Calculated properties

Task: estimate the RPBE//rev-vdW-DF2 result for Ni(cyclo[CCHCHCHCH])(NO) adsorbed on Ni-terminated δ-Ni2Si(100) (axes b < a < c) precovered with 15.3 Si per nm² (1.05 nm² cell) (remark: the same calculation in rev-vdW-DF2 missed its lab check on clean surfaces; the surface itself rearranges; an adsorbed state may be short-lived; an adsorbate's ring lies on the surface, and has nearly left its metal; it binds differently on the clean surface).
Answer: change in adsorption energy from the clean surface (positive if weaker) -0.47 eV

Q: What does optB88-vdW//rev-vdW-DF2 give for Mo(PhEt)2 adsorbed on Mo(110) precovered with 4.6 H per nm² (1.75 nm² cell, PhEt: ethylbenzene) (remark: the same calculation in rev-vdW-DF2 missed its lab check on clean surfaces)?
A: The change in adsorption energy from the clean surface (positive if weaker) is 0.10 eV.

Task: estimate the rev-vdW-DF2 result for HCOOH adsorbed on Ir(211) precovered with 1.6 (Cp) per nm² (1.82 nm² cell) (remark: this method missed its lab check on clean surfaces; the clean surface's cell may differ in width).
Answer: change in adsorption energy from the clean surface (positive if weaker) 0.06 eV

Task: estimate the optB88-vdW//rev-vdW-DF2 result for SiH2Cl2 adsorbed on Si-terminated C54-TiSi2(111) precovered with 3.9 (Cp) per nm² (1.82 nm² cell) (remark: the same calculation in rev-vdW-DF2 missed its lab check on clean surfaces; an adsorbed state may be short-lived; the layer has a lower arrangement that the search missed; the clean surface's cell may differ in width; it binds differently on the clean surface).
Answer: change in adsorption energy from the clean surface (positive if weaker) -0.06 eV

Q: What does RPBE//rev-vdW-DF2 give for SiH2Cl2 on the CH3-modified TaSi2(10-12) slab (silicon termination, initial CH3 surface density 7.9 per nm²) (1.53 nm² cell) (remark: the same calculation in rev-vdW-DF2 missed its lab check on clean surfaces; the surface itself rearranges; an adsorbed state may be short-lived; it may split as it lands; the layer has a lower arrangement that the search missed; it binds differently on the clean surface)?
A: The change in adsorption energy from the clean surface (positive if weaker) is 0.34 eV.

Task: estimate the rev-vdW-DF2 result for the Rh(C2H4)2(acetylacetonato) complex on Rh(211) pre-dosed with 5.6 CH3 per nm² (1.78 nm² cell, acac: acetylacetonate) (remark: this method missed its lab check on clean surfaces; it binds differently on the clean surface).
Answer: change in adsorption energy from the clean surface (positive if weaker) 1.82 eV

Q: What does rev-vdW-DF2 give for SiH3 adsorbed on Si-terminated MnP-type RhSi(011) (axes b < a < c) precovered with 4.4 PF3 per nm² (1.58 nm² cell) (remark: this method missed its lab check on clean surfaces; an adsorbed state may be short-lived)?
A: The change in adsorption energy from the clean surface (positive if weaker) is 0.73 eV.

Task: estimate the r²SCAN+rVV10//rev-vdW-DF2 result for (CH3)3CNH2* on Ru(0001) bearing 3.1 pre-adsorbed N,N′-dimethylacetamidinate (Me-amd) ligands per nm² (1.59 nm² cell, Me-amd: N,N'-dimethylacetamidinate) (remark: the same calculation in rev-vdW-DF2 missed its lab check on clean surfaces; the clean surface's cell may differ in width; it binds differently on the clean surface).
Answer: change in adsorption energy from the clean surface (positive if weaker) 1.22 eV

Q: What does optB88-vdW//rev-vdW-DF2 give for MoO2Br adsorbed on Si-terminated Mo3Si(110) precovered with 17.7 Si per nm² (1.35 nm² cell) (remark: the same calculation in rev-vdW-DF2 missed its lab check on clean surfaces; the surface itself rearranges; the search may have missed a lower arrangement of the layer; the clean surface was searched harder than the layer)?
A: The change in adsorption energy from the clean surface (positive if weaker) is 0.51 eV.

Task: estimate the optB88-vdW//rev-vdW-DF2 result for SiH2I adsorbed on Co/Si-terminated CoSi(100) precovered with 1.9 (EtCp) per nm² (1.56 nm² cell) (remark: the same calculation in rev-vdW-DF2 missed its lab check on clean surfaces; the clean surface's cell may differ in width).
Answer: change in adsorption energy from the clean surface (positive if weaker) -0.13 eV

Q: What does rev-vdW-DF2 give for Cu(hfac)(vtms) adsorbed on Al-terminated θ-CuAl2(001) precovered with 1.6 hfac per nm² (1.83 nm² cell, hfac: hexafluoroacetylacetonate, vtms: vinyltrimethylsilane, SiC5H12) (remark: this method missed its lab check on clean surfaces; the surface itself rearranges; the layer rearranges into a higher form than its reference, and a lower one may exist; it may split as it lands; it binds differently on the clean surface)?
A: The change in adsorption energy from the clean surface (positive if weaker) is 0.85 eV.

Q: What does rev-vdW-DF2 give for AlH(CH3)2 adsorbed on Al/Ni-terminated NiAl(110) precovered with 1.2 iPr-amd per nm² (1.64 nm² cell, iPr-amd: N,N'-diisopropylacetamidinate) (remark: this method missed its lab check on clean surfaces; the clean surface's cell may differ in width)?
A: The change in adsorption energy from the clean surface (positive if weaker) is 0.05 eV.

Q: What does rev-vdW-DF2 give for CO adsorbed on Si-terminated NiSi2(111) precovered with 15.6 Si per nm² (1.15 nm² cell) (remark: this method missed its lab check on clean surfaces; it binds differently on the clean surface)?
A: The change in adsorption energy from the clean surface (positive if weaker) is 0.15 eV.

Task: estimate the optB88-vdW//rev-vdW-DF2 result for AlH(CH3)2 on Al/Ir-terminated IrAl(110) with 7.8 preadsorbed Cl atoms/nm² (1.02 nm² cell) (remark: the same calculation in rev-vdW-DF2 missed its lab check on clean surfaces; an adsorbed state may be short-lived; it may split as it lands; a bond is so stretched that an adsorbate may be little more than its pieces; it binds differently on the clean surface).
Answer: change in adsorption energy from the clean surface (positive if weaker) 1.02 eV